Computed values

| crystal | space group | case | theory | minimum Ge–Ge nearest-neighbor distance [Å] | minimum interatomic distance r_min for Ge-Sc pairs [Å] | minimum interatomic distance r_min for Ge-Al pairs [Å] | minimum Sc–Sc nearest-neighbor distance [Å] | minimum interatomic distance r_min for Sc-Al pairs [Å] | minimum Al–Al nearest-neighbor distance [Å] |
|---|---|---|---|---|---|---|---|---|---|
| Al3Sc | Pm-3m | random distribution of Ge on the Al sublattice, 8% of Al sites, equivalent to 5.8 per 100 total lattice sites | PBEsol | 2.91 | 2.78 | 2.82 | 3.89 | 2.82 | 2.81 |